Computed values

When Cr on Zr's site in monoclinic ZrO2 [P21/c] (charge 0, spin 1, about C1 symmetry, nucleus: O with 1 Cr at 1.88 Å and 2 Zr at 2.08 Å, 1.88 Å from the atom with the most spin) is calculated with r2SCAN on HSE06 geometries (remark: in a test radical the isotropic part was over 25% off the all-electron value), the Fermi contact hyperfine coupling a_iso of ¹⁷O is -1.42 MHz and the A_dip(¹⁷O) (A∥ = A_iso + 2A_dip) is 2.79 MHz.
We ran r2SCAN on HSE06 geometries on La on Hf's site next to Zr on Hf's site in monoclinic HfO2 [P21/c] (charge +2, spin 3/2, about C1 symmetry, nucleus: O with 1 O at 2.10 Å and 4 Hf at 2.20 to 2.45 Å, 8.04 Å from the atom with the most spin) (remark: in a test radical the isotropic part was over 25% off the all-electron value) and found that its Fermi contact hyperfine coupling a_iso of ¹⁷O is -30.9 MHz and its A_dip(¹⁷O) (A∥ = A_iso + 2A_dip) is -22.8 MHz.
When a defect pair of an interstitial H atom and Ca replacing Al in α-Al2O3 [R-3c] (charge +2, spin 1, about C1 symmetry, nucleus: O with 3 Al at 1.86 to 1.94 Å and 1 Ca at 2.15 Å, 2.15 Å from the atom with the most spin) is calculated with DD-PBE0 on HSE06 geometries, the Fermi contact hyperfine coupling a_iso of ¹⁷O is -35.5 MHz, the A_dip(¹⁷O) (A∥ = A_iso + 2A_dip) is -33.0 MHz, the ¹⁷O nuclear quadrupole coupling e²Qq/h is -6.14 MHz and the atomic spin population (Voronoi partitioning) is 0.391 electrons.
We ran HSE on a defect pair of W replacing Hf and N replacing O in HfO4Zr [Pc] (polar orthorhombic phase, Hf and Zr in alternate (001) planes, charge -1, spin 1, on the O site with 2 Hf and 2 Zr at a mean 2.19 Å, about C1 symmetry, nucleus: O with 1 W at 2.06 Å, 1 Hf at 2.13 Å and 1 Zr at 2.14 Å, 2.06 Å from the atom with the most spin) and found that its Fermi contact hyperfine coupling a_iso of ¹⁷O is 2.65 MHz, its A_dip(¹⁷O) (A∥ = A_iso + 2A_dip) is 2.04 MHz, its ¹⁷O nuclear quadrupole coupling e²Qq/h is 2.80 MHz, its nuclear quadrupole coupling asymmetry η is 0.81, its atomic spin population (Voronoi partitioning) is 0.068 electrons and its s-orbital spin population in the atom's PAW sphere is -0.001 electrons.
We ran r2SCAN on HSE06 geometries on a defect pair of N replacing O and Li replacing Mg in rock-salt MgO (charge +3, spin 1/2, about Cs symmetry, nucleus: O with 6 Mg at 2.09 to 2.15 Å, 2.56 Å from the atom with the most spin) (remark: in a test radical the isotropic part was over 25% off the all-electron value) and found that its Fermi contact hyperfine coupling a_iso of ¹⁷O is -3.76 MHz and its A_dip(¹⁷O) (A∥ = A_iso + 2A_dip) is -5.28 MHz.
We ran PBEsol on HSE06 geometries on C on O's site next to C on O's site in beta-Ga2O3 [C2/m] (charge +1, spin 1/2, on the O site with 3 Ga at a mean 1.91 Å and the O site with 3 Ga at a mean 1.91 Å, about Ci symmetry, nucleus: O with 4 Ga at 1.90 to 2.11 Å, 3.18 Å from the atom with the most spin, mean of 2 alike) and found that its Fermi contact hyperfine coupling a_iso of ¹⁷O is -10.9 MHz, its A_dip(¹⁷O) (A∥ = A_iso + 2A_dip) is -2.47 MHz, its ¹⁷O nuclear quadrupole coupling e²Qq/h is -2.50 MHz and its atomic spin population (Voronoi partitioning) is 0.017 electrons.
When F on O's site next to interstitial H in α-quartz GeO2 [P3121] (charge +1, spin 1/2, about C1 symmetry, nucleus: O with 2 Ge at 1.77 to 1.78 Å, 2.42 Å from the atom with the most spin) is calculated with DD-PBE0 on HSE06 geometries (remark: this charge is never the stable one), the Fermi contact hyperfine coupling a_iso of ¹⁷O is -169 MHz, the A_dip(¹⁷O) (A∥ = A_iso + 2A_dip) is -14.1 MHz and the atomic spin population (Voronoi partitioning) is 0.114 electrons.
We ran PBEsol on HSE06 geometries on a defect pair of a Si vacancy defect and Ti replacing Hf in hafnon (HfO4Si) (charge -1, spin 1/2, about C2v symmetry, nucleus: O with 1 O at 1.31 Å and 2 Hf at 2.14 to 2.81 Å, with the most spin, mean of 2 alike) and found that its Fermi contact hyperfine coupling a_iso of ¹⁷O is -18.3 MHz, its A_dip(¹⁷O) (A∥ = A_iso + 2A_dip) is -80.8 MHz and its atomic spin population (Voronoi partitioning) is 0.479 electrons.